First-principles data

M06-SX gives LaInO3 (lanthanum indate) (R-3c, rhombohedral) a calculated VBM–CBM gap of 4.9 eV.